Relaxed structures from a DFT study of interstitial H in amorphous In-Sn oxide (In:Sn = 5:1)

They can include metastable forms and reference structures, such as a clean host or a free molecule. Learned potentials proposed many of the starting structures, and made any amorphous part.

A periodic cell (HIn50O95Sn10, charge +1), relaxed in HSE06:
156
Lattice="12.6684 0 0 0 12.6684 0 0 0 12.6684" pbc="T T T"
O 6.608 5.683 0.133
O 3.409 6.717 0.114
Sn 10.026 11.026 0.106
In 7.903 4.031 0.215
In 7.602 7.628 0.337
O 3.475 9.621 0.578
In 3.171 11.79 0.563
O 6.417 12.535 0.584
O 12.199 5.03 0.944
O 8.884 9.405 0.856
In 1.6 5.735 0.992
In 4.759 5.017 1.067
O 11.632 8.109 1.059
O 5.98 8.857 1.156
O 1.109 1.753 1.335
In 7.122 10.675 1.319
In 5.385 1.413 1.459
O 8.863 6.464 1.523
O 10.647 1.244 1.554
O 6.104 3.417 1.622
O 2.878 4.244 1.645
In 0.566 9.601 1.641
O 11.412 10.732 1.604
In 12.448 0.122 1.653
O 1.673 7.754 1.715
O 8.905 11.742 1.689
In 10.923 6.412 1.86
O 1.524 11.482 1.874
In 10.664 3.291 2.031
In 4.003 8.064 1.975
O 3.981 0.068 2.27
O 8.595 2.84 2.339
In 1.415 3.292 2.702
O 4.765 6.3 2.72
In 10.133 9.406 2.749
In 8.856 0.746 2.781
O 10.335 4.978 3.232
O 0.904 5.457 3.247
O 6.692 1.253 3.279
O 6.509 11.03 3.302
O 8.203 8.732 3.39
Sn 7.016 3.304 3.538
O 12.135 2.975 3.565
In 2.414 0.045 3.651
In 8.605 6.678 3.677
O 0.241 9.207 3.667
O 0.23 0.166 3.786
O 10.582 7.558 3.838
In 1.264 7.443 3.905
O 7.207 5.257 3.99
O 3.182 8.269 3.971
O 10.634 10.763 4.2
O 2.05 2.151 4.275
O 5.185 3.565 4.31
In 5.74 12.527 4.543
In 11.974 4.891 4.566
Sn 6.965 9.618 4.597
In 5.17 5.712 4.679
O 9.152 0.309 4.813
In 0.033 10.923 4.759
O 5.969 7.966 5.067
O 2.107 11.143 5.089
O 3.938 0.538 5.2
In 12.637 1.69 5.254
O 8.104 3.082 5.287
In 3.687 2.694 5.38
O 0.209 6.692 5.623
In 3.965 9.048 5.657
O 5.41 10.597 5.66
O 3.406 4.93 5.898
Sn 9.912 11.295 5.928
O 8.565 6.95 5.965
O 0.347 3.736 6.149
O 10.574 5.16 6.126
In 10.701 7.458 6.094
O 8.089 10.372 6.059
O 11.84 12.183 6.255
O 6.732 0.361 6.368
Sn 8.667 1.484 6.38
O 10.652 2.227 6.41
In 8.387 4.848 6.398
O 6.256 5.371 6.654
O 10.879 9.573 6.657
In 1.558 5.489 6.843
O 1.511 1.017 6.894
In 2.838 11.906 6.863
O 4.389 7.417 6.996
In 6.628 7.457 7.099
O 4.154 2.621 7.404
O 3.04 9.763 7.377
Sn 11.36 3.767 7.525
In 6.561 11.123 7.49
O 9.382 12.546 7.451
In 4.592 4.753 7.84
O 7.585 2.356 7.872
In 5.717 1.342 8.002
In 12.449 0.299 8.098
O 1.707 7.224 8.119
O 4.388 12.274 8.151
In 1.929 2.55 8.349
O 10.779 7.366 8.312
O 6.207 9.244 8.256
O 9.522 4.364 8.367
O 12.586 5.137 8.396
O 12.471 2.352 8.556
O 2.547 4.516 8.578
Sn 3.461 8.168 8.57
In 10.854 9.594 8.749
O 7.548 6.906 8.915
O 8.946 10.245 9.056
O 1.419 11.999 9.141
Sn 0.005 6.939 9.185
O 7.223 12.301 9.174
O 5.811 3.926 9.441
O 4.297 6.383 9.439
O 11.299 11.737 9.362
Sn 9.24 12.264 9.486
In 9.427 6.204 9.614
In 8.132 3.115 9.713
O 12.507 8.861 9.724
O 9.596 1.591 9.941
In 7.502 8.941 9.902
In 3.322 12.603 10.049
O 5.301 1.086 10.067
O 2.83 2.087 10.164
O 3.512 9.033 10.339
In 2.782 5.372 10.575
In 6.168 5.834 10.576
O 8.216 4.919 10.779
O 11.339 6.224 10.764
O 1.243 6.872 10.89
In 0.307 11.412 10.893
Sn 5.005 2.765 11.03
O 8.953 7.823 11.13
O 6.232 7.821 11.231
In 6.528 12.392 11.21
H 9.516 8.628 11.307
O 10.58 9.81 11.3
O 12.301 2.392 11.48
O 6.966 10.35 11.478
O 4.433 11.543 11.489
O 9.009 12.315 11.542
O 6.996 2.571 11.587
In 11.977 4.386 11.646
O 4.463 4.574 11.611
In 11.827 8.242 11.707
O 1.485 4.336 11.823
In 5.085 9.494 11.795
O 1.89 12.605 11.762
In 10.481 1.47 11.888
In 2.343 8.349 11.916
In 1.743 2.147 12.059
O 0.752 9.691 12.138
O 11.644 12.338 12.256
O 4.046 1.886 12.573
O 9.969 3.51 12.63

A periodic cell (HIn50O95Sn10, charge +1), relaxed in r2SCAN:
156
Lattice="12.6684 0 0 0 12.6684 0 0 0 12.6684" pbc="T T T"
O 3.485 6.756 0.072
Sn 10.164 11.029 0.063
In 7.872 3.908 0.181
O 6.634 5.628 0.204
In 7.492 7.535 0.383
In 3.192 11.84 0.541
O 3.432 9.646 0.55
O 6.521 12.584 0.594
O 9.053 9.351 0.725
In 1.609 5.779 0.766
O 12.247 4.851 0.97
In 4.728 5.021 1.062
O 5.99 8.869 1.175
In 7.192 10.662 1.228
O 1.15 1.719 1.302
O 9.23 6.638 1.331
O 11.646 8.149 1.276
In 5.394 1.407 1.439
In 12.459 0.123 1.641
O 10.644 1.254 1.551
O 6.031 3.4 1.604
O 11.499 10.779 1.627
O 2.798 4.388 1.73
O 1.679 7.739 1.669
In 0.631 9.612 1.658
O 8.982 11.67 1.656
In 3.969 8.064 1.935
O 1.579 11.507 1.874
In 10.629 3.329 1.979
O 8.549 2.875 2.196
In 11.369 6.36 2.199
O 4.051 0.034 2.295
In 1.297 3.336 2.605
In 8.836 0.711 2.722
O 4.786 6.332 2.688
In 10.234 9.348 2.735
O 0.579 5.639 3.235
O 6.622 11.056 3.248
O 6.738 1.269 3.272
O 10.265 4.962 3.302
O 8.255 8.681 3.291
Sn 7.026 3.334 3.501
In 2.426 0.084 3.644
O 12.09 3.01 3.58
In 8.733 6.625 3.61
O 0.262 9.211 3.677
O 0.236 0.177 3.772
O 7.212 5.313 3.834
In 1.275 7.462 4.006
O 10.651 7.537 3.988
O 3.185 8.261 3.956
O 2.007 2.226 4.2
O 10.642 10.718 4.202
O 5.215 3.615 4.315
Sn 7.014 9.595 4.521
In 5.714 12.519 4.478
In 5.198 5.775 4.65
In 11.921 4.856 4.719
O 9.208 0.311 4.77
In 0.043 10.936 4.755
O 5.977 7.97 5.034
O 2.129 11.139 5.08
O 3.932 0.599 5.159
In 12.632 1.707 5.234
O 8.193 3.127 5.211
In 3.65 2.761 5.309
In 3.969 9.078 5.634
O 5.427 10.598 5.583
O 0.233 6.73 5.745
O 3.379 4.978 5.877
Sn 9.905 11.254 5.93
O 8.565 6.947 5.987
O 8.081 10.324 6.054
In 10.695 7.489 6.217
O 11.824 12.184 6.228
O 6.751 0.359 6.311
Sn 8.694 1.492 6.321
O 0.362 3.78 6.253
O 10.578 5.194 6.267
O 10.701 2.242 6.478
In 8.387 4.84 6.457
O 6.268 5.375 6.604
O 10.868 9.583 6.733
O 1.463 1.062 6.797
In 2.735 11.882 6.919
In 1.539 5.551 6.967
O 4.4 7.433 6.979
In 6.65 7.484 7.088
O 4.117 2.62 7.349
O 3.028 9.756 7.367
O 9.384 12.543 7.427
In 6.492 11.125 7.462
Sn 11.391 3.795 7.662
O 7.578 2.409 7.774
In 4.602 4.767 7.785
In 5.708 1.361 7.909
In 12.391 0.375 8.035
O 4.435 12.229 8.063
In 1.975 2.528 8.286
O 1.751 7.161 8.34
O 6.235 9.25 8.307
O 9.508 4.33 8.438
O 10.771 7.41 8.477
O 12.521 2.373 8.639
O 2.571 4.493 8.561
O 12.547 5.2 8.622
Sn 3.484 8.185 8.578
O 7.494 6.836 8.905
In 10.952 9.593 8.863
O 1.509 12.073 8.965
O 9.034 10.223 9.196
O 7.236 12.284 9.16
O 5.783 3.868 9.392
O 4.334 6.38 9.417
Sn 12.649 7.067 9.443
O 11.334 11.797 9.356
O 0.136 9.075 9.546
Sn 9.246 12.259 9.454
In 8.072 3.055 9.685
In 9.378 6.146 9.655
O 9.592 1.586 9.89
O 5.301 1.059 9.985
In 7.553 8.921 9.975
In 3.394 12.578 9.996
O 2.879 2.094 10.127
O 3.477 9.097 10.337
In 2.79 5.365 10.504
In 6.166 5.826 10.55
In 0.354 11.42 10.726
O 8.121 4.819 10.795
O 11.233 6.228 10.934
Sn 4.933 2.727 10.973
O 1.245 6.781 11.064
O 8.782 7.608 11.142
O 6.158 7.816 11.244
In 6.579 12.45 11.21
O 12.317 2.356 11.445
O 11.01 9.706 11.427
O 4.494 11.577 11.497
O 9.076 12.291 11.527
O 6.941 2.431 11.565
In 11.959 4.353 11.603
O 4.472 4.559 11.602
O 6.99 10.367 11.55
O 1.918 12.566 11.654
O 1.516 4.28 11.771
In 5.067 9.512 11.784
In 10.49 1.447 11.852
In 2.281 8.373 11.886
H 12.435 9.524 11.86
In 1.73 2.103 11.994
O 0.735 9.787 12.137
O 11.726 12.356 12.209
In 10.416 7.855 12.31
O 9.975 3.47 12.545
O 4.004 1.825 12.553

A periodic cell (HIn50O95Sn10, charge +1), relaxed in HSE06:
156
Lattice="12.6684 0 0 0 12.6684 0 0 0 12.6684" pbc="T T T"
O 3.497 6.728 0.13
Sn 10.152 11.067 0.085
In 7.878 3.893 0.17
O 6.658 5.604 0.216
In 7.481 7.522 0.371
O 3.462 9.634 0.545
In 3.171 11.809 0.523
O 6.449 12.54 0.553
O 9.047 9.398 0.738
In 1.618 5.774 0.831
O 12.245 4.893 0.965
In 4.745 5.02 1.07
O 6.009 8.856 1.167
In 7.18 10.666 1.229
O 1.143 1.724 1.269
O 9.216 6.685 1.347
O 11.605 8.192 1.286
In 5.39 1.39 1.423
O 10.67 1.278 1.607
O 6.03 3.379 1.616
O 1.663 7.801 1.558
In 0.594 9.638 1.64
O 11.479 10.819 1.641
O 8.942 11.729 1.637
In 12.467 0.141 1.652
O 2.813 4.399 1.783
In 3.978 8.056 1.938
O 1.56 11.507 1.87
In 10.646 3.347 1.985
O 4.001 0.054 2.228
O 8.566 2.883 2.219
In 11.374 6.396 2.185
In 1.352 3.279 2.591
O 4.808 6.334 2.703
In 10.218 9.357 2.742
In 8.876 0.732 2.754
O 0.577 5.761 3.192
O 6.587 11.018 3.25
O 6.756 1.254 3.257
O 10.299 4.982 3.276
O 8.26 8.68 3.314
Sn 7.037 3.315 3.499
O 12.155 3.071 3.563
In 8.743 6.625 3.572
In 2.466 0.079 3.663
O 0.28 9.253 3.667
O 0.264 0.225 3.784
O 7.263 5.288 3.872
In 1.266 7.522 4.046
O 10.642 7.542 3.998
O 3.179 8.288 3.957
O 2.043 2.233 4.216
O 10.645 10.718 4.205
O 5.244 3.629 4.316
Sn 7.009 9.578 4.526
In 5.77 12.506 4.495
In 11.958 4.913 4.688
In 5.238 5.764 4.654
In 0.043 10.984 4.722
O 9.197 0.303 4.795
O 5.982 7.959 5.049
O 4.002 0.639 5.072
O 2.113 11.191 5.115
In 0.034 1.773 5.226
O 8.172 3.095 5.238
In 3.699 2.758 5.304
O 5.441 10.576 5.599
O 0.255 6.716 5.74
In 3.999 9.054 5.654
O 3.397 4.973 5.896
Sn 9.915 11.24 5.936
O 8.553 6.938 6.005
O 8.089 10.335 6.022
O 0.351 3.794 6.225
O 10.581 5.185 6.222
In 10.653 7.473 6.223
O 6.752 0.329 6.334
Sn 8.704 1.478 6.349
O 11.818 12.112 6.258
In 8.386 4.843 6.407
O 10.708 2.222 6.478
O 6.265 5.37 6.613
O 10.81 9.547 6.739
O 1.443 1.06 6.805
In 1.544 5.527 6.964
O 4.422 7.456 7.015
In 2.645 11.811 7.006
In 6.654 7.467 7.11
O 4.127 2.612 7.341
O 3.006 9.711 7.368
In 6.546 11.106 7.449
O 9.383 12.522 7.44
Sn 11.377 3.802 7.627
O 7.567 2.341 7.802
In 4.596 4.746 7.788
In 5.682 1.327 7.906
In 12.345 0.392 8.017
O 4.363 12.249 8.07
In 1.963 2.514 8.286
O 1.722 7.147 8.304
O 6.31 9.25 8.29
O 9.495 4.33 8.393
O 10.752 7.384 8.471
O 12.506 2.382 8.604
O 2.556 4.471 8.564
O 12.528 5.195 8.589
Sn 3.437 8.142 8.59
In 10.946 9.58 8.845
O 7.491 6.829 8.926
O 1.476 12.077 8.971
O 9.055 10.215 9.236
O 7.235 12.245 9.168
O 5.78 3.87 9.395
O 4.315 6.344 9.407
Sn 12.637 7.04 9.432
O 11.333 11.809 9.361
O 0.087 9.027 9.547
Sn 9.242 12.247 9.473
In 9.376 6.137 9.65
In 8.075 3.051 9.67
O 9.581 1.576 9.898
O 5.304 1.062 9.986
In 7.56 8.908 9.981
In 3.375 12.602 10
O 2.867 2.088 10.115
O 3.463 9.008 10.359
In 2.794 5.337 10.514
In 6.168 5.813 10.534
In 0.325 11.469 10.746
O 8.132 4.807 10.775
O 11.238 6.231 10.93
Sn 4.963 2.733 10.977
O 1.274 6.769 11.019
O 8.787 7.604 11.153
O 6.16 7.788 11.244
In 6.525 12.392 11.182
O 12.317 2.396 11.429
O 11.015 9.753 11.465
O 6.958 10.337 11.531
O 4.448 11.541 11.457
O 9.08 12.294 11.528
O 6.948 2.455 11.56
In 11.982 4.383 11.622
O 4.489 4.559 11.602
O 1.908 12.584 11.654
In 10.501 1.473 11.834
O 1.533 4.288 11.813
In 5.052 9.478 11.768
H 12.452 9.553 11.847
In 2.26 8.34 11.938
In 1.732 2.113 11.976
O 0.746 9.814 12.11
O 11.711 12.399 12.228
In 10.405 7.914 12.305
O 4.018 1.853 12.533
O 9.974 3.461 12.567

A periodic cell (HIn50O95Sn10, charge +1), relaxed in r2SCAN:
156
Lattice="12.6684 0 0 0 12.6684 0 0 0 12.6684" pbc="T T T"
O 6.563 5.601 0.071
O 3.403 6.748 0.092
In 7.917 3.969 0.215
Sn 10.153 11.59 0.232
In 7.511 7.468 0.326
O 3.412 9.625 0.531
In 3.184 11.787 0.558
O 6.515 12.595 0.642
O 8.71 9.183 0.81
O 12.233 5.07 0.91
In 4.742 5.01 1.042
In 1.624 5.729 0.953
O 11.404 8.216 1.087
O 5.902 8.798 1.134
In 7.028 10.614 1.249
O 1.054 1.838 1.29
In 5.361 1.421 1.471
O 8.821 6.298 1.483
O 10.55 1.057 1.598
O 6.078 3.412 1.616
O 2.898 4.23 1.646
In 0.531 9.638 1.567
O 11.463 10.885 1.617
In 12.518 0.194 1.731
O 1.572 7.752 1.654
In 10.906 6.371 1.826
O 8.858 11.544 1.768
In 3.965 8.062 1.924
O 1.56 11.506 1.894
In 10.63 3.173 2.018
O 4.017 0.036 2.303
O 8.542 2.8 2.251
In 1.415 3.319 2.709
O 4.775 6.309 2.686
In 10.195 9.395 2.688
In 8.729 0.665 2.766
O 10.323 4.903 3.189
O 0.899 5.425 3.238
O 6.664 1.242 3.31
O 8.234 8.732 3.314
O 6.488 11.005 3.267
O 12.113 2.905 3.534
Sn 7.003 3.307 3.525
O 0.169 9.203 3.591
In 8.598 6.666 3.652
In 2.437 12.662 3.692
O 0.265 0.128 3.836
O 10.588 7.499 3.803
In 1.21 7.438 3.852
O 3.139 8.252 3.926
O 7.199 5.254 3.998
O 10.622 10.781 4.139
O 2.041 2.129 4.249
O 5.171 3.576 4.308
In 11.947 4.853 4.534
In 5.699 12.48 4.542
Sn 6.967 9.577 4.556
In 5.143 5.753 4.664
O 9.119 0.29 4.79
In 0.018 10.865 4.785
O 5.967 7.927 5.026
O 2.128 11.042 5.112
O 3.912 0.518 5.242
O 8.134 3.072 5.238
In 12.625 1.674 5.263
In 3.66 2.703 5.36
O 0.177 6.698 5.585
In 3.869 9.104 5.616
O 5.412 10.555 5.654
O 3.372 4.948 5.876
O 8.552 6.971 5.945
Sn 9.882 11.292 5.869
O 8.089 10.311 6.048
O 0.337 3.741 6.13
O 10.547 5.14 6.093
In 10.709 7.413 6.056
O 11.823 12.173 6.246
O 6.729 0.315 6.361
Sn 8.661 1.476 6.366
O 10.653 2.207 6.407
In 8.349 4.854 6.374
O 10.96 9.571 6.529
O 6.232 5.389 6.634
In 1.517 5.536 6.845
O 1.49 1.019 6.865
O 4.356 7.464 6.95
In 2.766 11.887 6.929
In 6.607 7.487 7.107
O 4.109 2.617 7.396
O 3.008 9.783 7.4
O 9.368 12.515 7.424
Sn 11.342 3.777 7.522
In 6.556 11.091 7.513
O 7.527 2.383 7.797
In 4.576 4.76 7.802
In 5.684 1.323 7.956
In 12.423 0.321 8.083
O 1.631 7.312 8.104
O 4.412 12.226 8.139
In 1.931 2.57 8.323
O 9.486 4.367 8.341
O 10.777 7.377 8.257
O 12.561 5.168 8.394
O 6.254 9.231 8.354
O 12.477 2.367 8.539
O 2.534 4.552 8.553
Sn 3.441 8.177 8.563
In 10.861 9.588 8.595
O 7.518 6.842 8.91
O 8.978 10.248 9.015
O 1.447 11.992 9.077
O 7.25 12.298 9.204
Sn 12.634 6.977 9.255
O 5.811 3.905 9.4
O 4.326 6.401 9.391
O 11.318 11.722 9.36
Sn 9.261 12.258 9.475
In 9.412 6.174 9.621
O 9.664 1.638 9.684
In 8.081 3.1 9.653
O 12.255 8.87 9.919
O 5.298 1.068 10.033
In 7.65 8.927 9.998
In 3.357 12.582 10.044
O 2.867 2.108 10.135
O 3.446 9.05 10.342
In 2.812 5.389 10.544
In 6.191 5.822 10.507
O 8.22 4.842 10.798
O 11.323 6.207 10.752
O 1.294 6.828 10.818
In 0.311 11.396 10.872
Sn 4.976 2.75 10.993
O 9.088 7.732 11.102
O 6.261 7.819 11.214
In 6.58 12.473 11.248
O 12.403 2.486 11.302
O 10.275 10.203 11.549
O 4.496 11.559 11.513
In 10.561 1.648 11.604
O 6.982 2.496 11.561
In 12.075 4.46 11.6
O 4.458 4.565 11.579
O 6.994 10.385 11.557
O 9.01 12.65 11.557
In 11.08 8.335 11.694
In 5.054 9.475 11.735
O 1.923 12.602 11.723
O 1.556 4.342 11.838
In 2.192 8.37 11.901
In 1.779 2.153 12.029
O 0.638 9.736 12.129
O 11.782 12.598 12.197
O 4.029 1.853 12.56
O 10.035 3.472 12.611
H 9.057 9.433 12.591

A periodic cell (HIn50O95Sn10, charge +1), relaxed in HSE06:
156
Lattice="12.6684 0 0 0 12.6684 0 0 0 12.6684" pbc="T T T"
O 3.382 6.751 0.118
In 7.874 3.9 0.218
O 6.59 5.57 0.155
Sn 10.052 11.287 0.18
In 7.424 7.479 0.433
O 8.827 9.464 0.488
O 3.463 9.588 0.531
In 3.107 11.74 0.534
O 6.395 12.551 0.545
O 12.221 5.083 0.891
In 1.601 5.746 0.955
In 4.72 4.987 1.063
O 11.453 8.178 1.066
O 5.965 8.841 1.168
In 7.032 10.678 1.231
O 1.032 1.834 1.332
In 5.331 1.39 1.443
O 8.858 6.534 1.536
In 0.54 9.619 1.55
O 6.014 3.371 1.631
O 11.4 10.795 1.627
In 12.445 0.186 1.726
O 2.861 4.279 1.684
O 1.594 7.753 1.719
O 8.816 11.652 1.724
O 10.577 1.168 1.783
In 10.924 6.379 1.831
In 3.925 8.05 1.941
O 1.498 11.493 1.898
In 10.606 3.22 2.068
O 3.957 0.033 2.23
O 8.503 2.852 2.243
In 1.384 3.335 2.721
O 4.778 6.323 2.687
In 8.779 0.697 2.807
In 10.401 9.347 2.874
O 10.305 4.953 3.187
O 0.849 5.47 3.237
O 6.468 11.006 3.246
O 6.673 1.233 3.287
O 8.347 8.802 3.265
Sn 6.986 3.307 3.515
In 2.428 0.055 3.639
O 12.113 2.978 3.587
O 0.115 9.222 3.594
In 8.611 6.703 3.684
O 0.273 0.19 3.827
O 7.204 5.27 3.941
In 1.205 7.467 3.883
O 10.623 7.472 3.898
O 3.137 8.279 3.952
O 10.681 10.861 4.192
O 2.06 2.169 4.258
O 5.184 3.588 4.32
Sn 7.035 9.605 4.502
In 5.737 12.486 4.546
In 11.94 4.9 4.552
In 5.175 5.739 4.653
O 9.111 0.302 4.824
In 0.064 10.942 4.76
O 6.046 7.959 4.986
O 2.131 11.105 5.052
O 3.937 0.527 5.179
O 8.109 3.084 5.241
In 12.633 1.706 5.278
In 3.684 2.705 5.363
O 0.2 6.704 5.612
In 3.991 9.075 5.605
O 5.485 10.564 5.649
O 3.403 4.957 5.884
O 8.567 6.959 5.948
Sn 9.947 11.331 5.922
O 8.164 10.323 5.981
O 0.332 3.744 6.139
O 10.556 5.148 6.111
In 10.718 7.426 6.13
O 11.854 12.212 6.261
O 6.716 0.318 6.367
Sn 8.642 1.496 6.373
O 10.622 2.229 6.422
In 8.377 4.843 6.384
O 6.264 5.387 6.624
O 10.923 9.591 6.619
In 1.536 5.504 6.833
In 2.832 11.895 6.827
O 1.518 1.001 6.89
O 4.43 7.462 6.938
In 6.653 7.472 7.083
O 3.045 9.759 7.336
O 4.149 2.62 7.378
O 9.309 12.526 7.428
Sn 11.345 3.772 7.525
In 6.742 11.071 7.454
O 7.516 2.363 7.819
In 4.603 4.744 7.797
In 5.67 1.277 7.984
In 12.467 0.309 8.119
O 1.663 7.265 8.083
O 4.271 12.309 8.18
In 1.942 2.552 8.321
O 9.488 4.372 8.344
O 10.772 7.365 8.288
O 6.324 9.233 8.264
O 12.571 5.155 8.378
O 12.484 2.366 8.522
O 2.548 4.518 8.537
Sn 3.442 8.148 8.512
In 10.862 9.609 8.694
O 7.526 6.859 8.926
O 8.964 10.261 9.064
Sn 12.658 6.939 9.23
O 1.318 11.944 9.208
O 7.212 12.308 9.151
O 11.242 11.79 9.304
O 5.801 3.909 9.419
O 4.324 6.373 9.368
Sn 9.227 12.285 9.479
In 9.412 6.188 9.64
In 8.061 3.121 9.66
O 9.578 1.636 9.823
O 12.342 8.802 9.865
In 7.606 8.892 9.945
O 5.262 1.076 10.048
O 2.818 2.092 10.148
In 3.218 12.575 10.05
O 3.501 8.977 10.299
In 2.804 5.339 10.519
In 6.181 5.807 10.533
O 11.333 6.171 10.748
O 8.2 4.869 10.797
O 1.317 6.791 10.794
Sn 4.957 2.751 11.004
In 0.143 11.365 10.963
O 9.162 7.856 11.062
In 6.467 12.401 11.167
O 6.292 7.778 11.271
O 12.329 2.441 11.361
O 10.842 10.259 11.373
O 6.894 10.355 11.421
O 4.376 11.53 11.468
O 8.974 12.446 11.539
O 6.952 2.522 11.558
In 12.058 4.415 11.609
O 4.468 4.585 11.582
In 10.489 1.58 11.728
In 11.177 8.271 11.673
In 5.037 9.46 11.716
O 1.538 4.319 11.834
In 2.239 8.338 11.845
O 1.821 12.613 11.78
In 1.728 2.131 12.055
O 0.77 9.715 12.149
H 8.901 9.123 12.242
O 11.635 12.577 12.349
O 3.999 1.906 12.561
O 9.983 3.448 12.651

A periodic cell (HIn50O95Sn10, charge -1), relaxed in r2SCAN:
156
Lattice="12.6684 0 0 0 12.6684 0 0 0 12.6684" pbc="T T T"
O 3.551 6.82 0.106
Sn 10.117 11.109 0.057
In 7.807 3.882 0.219
O 6.554 5.615 0.264
In 7.606 7.485 0.27
In 3.16 11.836 0.526
In 1.507 5.809 0.559
O 9.113 9.338 0.62
O 6.451 12.437 0.621
O 3.569 9.656 0.657
O 12.161 4.886 0.833
In 4.63 5.031 1.103
O 6.098 8.784 1.103
O 11.602 8.143 1.226
In 5.434 1.421 1.328
O 1.048 1.8 1.314
In 7.21 10.579 1.284
O 9.115 6.568 1.412
O 10.575 1.254 1.641
O 2.665 4.482 1.65
In 0.617 9.628 1.566
O 11.482 10.797 1.595
In 12.426 0.161 1.656
O 1.63 7.685 1.663
O 8.954 11.655 1.676
O 5.847 3.436 1.782
O 1.563 11.56 1.897
In 10.568 3.332 1.988
In 3.94 8.02 1.96
In 11.259 6.327 2.104
O 8.46 2.934 2.171
O 4.061 0.074 2.275
In 1.205 3.433 2.604
In 8.795 0.712 2.744
O 4.798 6.323 2.742
In 10.298 9.363 2.715
O 0.45 5.578 3.236
O 8.276 8.821 3.229
O 6.739 1.276 3.258
O 10.214 4.963 3.333
O 6.589 11.089 3.256
Sn 6.972 3.35 3.53
In 2.422 0.12 3.601
O 12.014 3.003 3.622
In 8.665 6.731 3.563
O 0.252 9.257 3.605
O 0.249 0.199 3.798
In 1.175 7.438 3.894
O 10.663 7.549 3.924
O 7.257 5.314 4.019
O 3.127 8.191 3.967
O 1.997 2.289 4.15
O 10.647 10.755 4.196
O 5.263 3.642 4.512
Sn 7.018 9.647 4.521
In 5.677 12.564 4.465
In 5.123 5.835 4.716
In 0.053 10.955 4.748
O 9.228 0.336 4.783
In 11.823 4.853 4.773
O 6.049 7.992 4.965
O 3.882 0.613 5.138
O 2.167 11.094 5.077
O 8.22 3.102 5.176
In 12.65 1.742 5.257
In 3.617 2.766 5.311
In 3.795 9.217 5.575
O 5.38 10.61 5.561
O 0.213 6.78 5.72
O 8.614 7.073 5.838
O 3.351 4.989 5.861
Sn 9.902 11.281 5.926
O 8.053 10.347 6.083
O 0.372 3.8 6.249
In 8.305 4.956 6.212
In 10.72 7.513 6.191
O 11.848 12.214 6.245
O 6.717 0.378 6.305
Sn 8.719 1.521 6.335
O 10.554 5.161 6.431
O 10.705 2.282 6.649
O 6.186 5.532 6.597
O 1.506 1.088 6.75
O 10.889 9.621 6.691
O 4.395 7.548 6.845
In 1.601 5.65 6.935
In 2.707 11.915 6.941
In 6.659 7.59 7.013
O 4.183 2.607 7.34
O 3.035 9.828 7.41
O 9.369 12.556 7.409
In 6.372 11.146 7.454
O 7.625 2.367 7.801
Sn 11.548 3.83 7.797
In 4.684 4.719 7.806
In 5.774 1.363 8.009
In 12.447 0.389 8.078
O 4.429 12.27 8.066
In 2.095 2.517 8.255
O 8.362 5.109 8.261
O 1.924 7.243 8.367
O 10.871 7.48 8.43
O 6.021 9.27 8.361
O 2.653 4.498 8.498
O 0.089 5.367 8.503
H 7.827 7.537 8.497
Sn 3.693 8.272 8.552
O 0.033 2.376 8.671
In 10.951 9.659 8.815
O 1.52 12.053 8.923
O 9.009 10.273 9.075
O 7.184 12.262 9.137
O 11.302 11.864 9.348
O 4.469 6.365 9.358
Sn 0.112 7.185 9.41
Sn 9.202 12.295 9.426
In 8.343 3.352 9.469
O 5.756 3.784 9.475
O 0.16 9.193 9.516
O 10.53 4.168 9.551
In 9.559 6.14 9.613
O 9.476 1.601 9.888
In 7.58 8.996 9.914
In 3.34 12.534 10.023
O 5.289 1.022 10.056
O 2.888 2.078 10.13
In 2.772 5.384 10.385
O 3.626 9.067 10.357
In 6.049 5.683 10.733
In 0.234 11.215 10.825
O 8.042 4.849 10.895
O 11.41 6.454 10.921
Sn 4.841 2.679 11.033
O 1.376 6.853 11.044
O 8.906 7.631 10.989
O 6.29 7.743 11.132
In 6.563 12.426 11.234
O 10.935 9.97 11.251
In 11.813 4.338 11.4
O 12.265 2.34 11.462
O 7.014 10.339 11.48
O 4.465 11.529 11.498
O 8.987 12.337 11.515
O 1.427 4.298 11.607
O 4.352 4.548 11.618
O 1.838 12.558 11.634
In 10.431 1.48 11.81
In 5.147 9.457 11.825
In 2.373 8.453 11.901
In 1.637 2.094 11.976
O 6.642 2.348 11.999
In 10.618 8.099 12.085
O 0.961 9.854 12.208
O 11.655 12.426 12.251
O 3.855 1.8 12.592
O 9.907 3.445 12.565
